Computed values

1. P<sub>2</sub>SSe<sub>2</sub>Y<sub>4</sub> [P-42m]: PBEsol (remark: doubtful: it includes the strain energy of another functional's geometry) ΔE<sub>mix</sub> vs. P-43m Y<sub>4</sub>P<sub>2</sub>Se<sub>3</sub> and P-43m Y<sub>4</sub>P<sub>2</sub>S<sub>3</sub> -2.594 meV/atom